DFT results

Compound & Symmetry & Method & Remark & Formation energy [eV/atom] \\
\hline
HfZr2Pt3Sn3 & Amm2, #38 & r2SCAN+rVV10 & doubtful: it includes the strain energy of another functional's geometry & -0.89 \\
Hg6BeS2Se5 & R3m & DFT (r2SCAN) & - & -0.28 \\
TiFeNiSi2 & I-4m2 & hybrid DFT (HSE06) & - & -0.33 \\
Na2PbCl6 & P-3m1 & DFT (r2SCAN) & - & -1.32 \\
Ti4MoWAl6 & C2/m, #12 & WC & doubtful: it includes the strain energy of another functional's geometry & -0.33 \\
Ag2GeCdCl6 & R3, #146 & MS1 & - & -0.70 \\
Hf4PdCu & P4/mmm, #123 & SevenNet-0 (machine-learned potential) & - & -0.32 \\
VTa3Nb2C6 & P3m1, #156 & DFT-PBEsol & - & -0.62 \\
MgAg2PbS4 & P-42m, #111 & AM05 & - & -0.39 \\
AgSn2 & R-3m & MACE-MPA-0 (machine-learned potential) & doubtful & 0.02 \\
Ti3Ag2NiGaAl2 & Amm2, #38 & r2SCAN+rVV10 & - & -0.29 \\
SrCa2CuN & P4/mmm, #123 & LAK & - & -0.39 \\
AgHgSc2Au4Si4 & Imm2, #44 & PET-MAD-S 1.6 (machine-learned potential) & - & -0.34 \\
HgPbO3 & R3c, #161 & MACE-MPA-0 (machine-learned potential) & - & -0.75 \\
Hg2Zn4S3Se3 & P3m1, #156 & DFT-PBEsol & - & -0.53 \\
CdSnAsSb & I212121, #24 & hybrid DFT (HSE06) & - & -0.13 \\
Zr6PtAl2 & P-62m & DFT-PBEsol & - & -0.50 \\
ordered Cs0.75Rb1.25Te & Pm, #6 & PET-OMat-S+D3(BJ) (machine-learned potential) & - & -1.01 \\
BeCd3Te4 & Cm, #8 & DFT-PBEsol & - & -0.34 \\
MgSc2Se & R-3m, #166 & DFT-PBEsol & - & -0.79 \\
Ga4Se3S5 & P1 & DFT (LDA) & doubtful: it includes the strain energy of another functional's geometry & -0.47 \\
TiNbNi2Zn2 & P-3m1, #164 & MS0 & - & -0.29 \\
Cd4S3Te & P-4m2 & DFT (LDA) & doubtful: it includes the strain energy of another functional's geometry & -0.56 \\
VAl & Cmcm, #63 & DFT (LDA) & doubtful: it includes the strain energy of another functional's geometry & -0.10 \\